crystal; case; functional; remark; ΔE_removal at the most favorable site found, with any ligands drawn from the surface [eV]
(2×1) Si(100) with H on every dimer atom, one each, after 5.1 nm⁻² of the H is displaced by F; removal of one surface atom as SiF2(g), simulation cell with a 1.18 nm² cross-section parallel to the surface; r2SCAN+rVV10; "not checked against measurements; an upper bound"; 4.97
Cu(111) + 13.7 O/nm² (adsorbed on the bare surface); removal of one surface atom as Cu(g), simulation cell with a 0.66 nm² cross-section parallel to the surface; RPBE//r2SCAN+rVV10; "not checked against measurements; a rebuilt layer, which a real surface needn't reach; an upper bound"; 3.22
hydroxylated (111) surface of MgO bearing 13.1 bridging OH groups per nm², following replacement of 3.3 of these groups per nm² with chlorine; removal of one surface atom as MgCl2(g), simulation cell with a 0.92 nm² cross-section parallel to the surface; RPBE//r2SCAN+rVV10; "not checked against measurements; an upper bound"; 3.35
initially bare α-Al2O3(0001), after adsorbing 2.9 HF per nm²; removal of one surface atom as H2O(g), 1.37 nm² cell; HSE06//r2SCAN+rVV10; "not checked against measurements; an upper bound"; 2.31
Pt(111) + 7.5 Cl/nm² (adsorbed on the bare surface); removal of one surface atom as PtCl4(g), simulation cell with a 0.80 nm² cross-section parallel to the surface; rev-vdW-DF2//r2SCAN+rVV10; "not checked against measurements; an upper bound"; 5.12
Ir(111) + 3.9 Cl/nm² (adsorbed on the bare surface); removal of one surface atom as Ir(g), simulation cell with a 0.76 nm² cross-section parallel to the surface; r2SCAN+rVV10; "not checked against measurements; an upper bound"; 8.32
initially bare monoclinic HfO2(-111), after adsorbing 5.3 HCl per nm²; removal of one surface atom as H2O(g), 1.31 nm² cell; RPBE//r2SCAN+rVV10; "not checked against measurements; a rebuilt layer, which a real surface needn't reach; an upper bound"; 0.53
bare TiN(100) following hydrogen adsorption, 22.4 × 10¹⁴ cm⁻² H added; removal of one surface atom as NH3(g), simulation cell with a 0.71 nm² cross-section parallel to the surface; rev-vdW-DF2//r2SCAN+rVV10; "not checked against measurements; a rebuilt layer, which a real surface needn't reach; an upper bound"; 1.08
α-cristobalite SiO2(101) with 4.9 single silanols per nm², after adsorbing 4.9 HF per nm²; removal of one surface atom as SiF4(g), 1.63 nm² cell; rev-vdW-DF2//r2SCAN+rVV10; "not checked against measurements; an upper bound"; 4.62
Mo(100) + 15.2 F/nm² (adsorbed on the bare surface); removal of one surface atom as MoF4(g), simulation cell with a 0.79 nm² cross-section parallel to the surface; rev-vdW-DF2//r2SCAN+rVV10; "not checked against measurements; an upper bound; r2SCAN+rVV10's magnetism here may be an artefact"; 4.46
initially clean rutile SnO2(110) with 3.1 O atoms per nm² each replaced by 2 Cl atoms; removal of one surface atom as SnCl4(g), simulation cell with a 1.29 nm² cross-section parallel to the surface; r2SCAN+rVV10; "not checked against measurements; an upper bound; sensitive to the slab's thickness"; 5.12
AlN(10-10), with one F on each top Al and one H on each top N, after adsorbing 6.5 HF per nm²; removal of one surface atom as AlF3(g), simulation cell with a 0.93 nm² cross-section parallel to the surface; r2SCAN+rVV10; "not checked against measurements; a rebuilt layer, which a real surface needn't reach; an upper bound"; 3.31
Ru(10-10) + 4.4 O/nm² (adsorbed on the bare surface); removal of one surface atom as Ru(g), simulation cell with a 0.92 nm² cross-section parallel to the surface; r2SCAN+rVV10; "not checked against measurements; an upper bound; r2SCAN+rVV10's magnetism here may be an artefact"; 7.79
initially bare Al(110), after adsorbing 6.7 H per nm²; removal of one surface atom as AlH(g), 0.90 nm² cell; rev-vdW-DF2//r2SCAN+rVV10; "not checked against measurements; a rebuilt layer, which a real surface needn't reach; an upper bound"; 3.15
HBr/InP(110) (4.1 molecules nm⁻² adsorbed on the clean surface); removal of one surface atom as InBr(g), simulation cell with a 1.47 nm² cross-section parallel to the surface; HSE06//r2SCAN+rVV10; "not checked against measurements; an upper bound"; 3.00
Si0.5Ge0.5(100)-(2×1), with one H on each dimer atom, after replacing 0.8 H per nm² by I; removal of one surface atom as GeI(g), 1.23 nm² cell; r2SCAN+rVV10; "not checked against measurements; an upper bound; one random arrangement of the alloy"; 5.36
GaN(0001) surface with 3/4 ML OH and 1/4 ML H2O atop Ga, after substitution of Cl for 8.6 OH per nm²; removal of one surface atom as GaCl3(g), simulation cell with a 1.05 nm² cross-section parallel to the surface; HSE06//r2SCAN+rVV10; "not checked against measurements; a rebuilt layer, which a real surface needn't reach; an upper bound; the polar slab has an unscreened field; the starting surface has a lower form"; 2.19
Ni(111) + 19.2 S/nm² (adsorbed on the bare surface); removal of one surface atom as Ni(g), simulation cell with a 0.62 nm² cross-section parallel to the surface; RPBE//r2SCAN+rVV10; "not checked against measurements; a rebuilt layer, which a real surface needn't reach; an upper bound; its electronic state is in doubt"; 4.46
Ag(111) + 6.9 I/nm² (adsorbed on the bare surface); removal of one surface atom as AgI(g), simulation cell with a 0.86 nm² cross-section parallel to the surface; r2SCAN+rVV10; "not checked against measurements; a rebuilt layer, which a real surface needn't reach; an upper bound"; 2.32
hydroxylated bixbyite In2O3(111), with 3.4 bridging OH per nm², after adsorbing 4.5 HCl per nm²; removal of one surface atom as H2O(g), 1.78 nm² cell; HSE06//r2SCAN+rVV10; "not checked against measurements; a rebuilt layer, which a real surface needn't reach; an upper bound"; 0.56
bare NiAl(110) following oxygen adsorption, 4.3 × 10¹⁴ cm⁻² O added; removal of one surface atom as Ni(g), simulation cell with a 0.92 nm² cross-section parallel to the surface; r2SCAN+rVV10; "not checked against measurements; an upper bound"; 5.51
initially clean Ge(100)-p(2×2) with buckled dimers after adsorption of 3.1 Cl atoms per nm²; removal of one surface atom as GeCl2(g), simulation cell with a 1.28 nm² cross-section parallel to the surface; rev-vdW-DF2//r2SCAN+rVV10; "not checked against measurements; an upper bound"; 2.76
rearranged hexagonal La2O3(0001) surface, hydroxylated with OH groups, with 7.5 Br/nm² substituted one-for-one for OH; removal of one surface atom as LaBr3(g), simulation cell with a 1.20 nm² cross-section parallel to the surface; rev-vdW-DF2//r2SCAN+rVV10; "not checked against measurements; a rebuilt layer, which a real surface needn't reach; an upper bound"; 5.77
initially bare RuAl(110), after adsorbing 8.0 N per nm²; removal of one surface atom as Ru(g), 1.00 nm² cell; r2SCAN+rVV10; "not checked against measurements; an upper bound; r2SCAN+rVV10's magnetism here may be an artefact; this coverage is unstable against its neighbours, or a lower structure was missed"; 7.62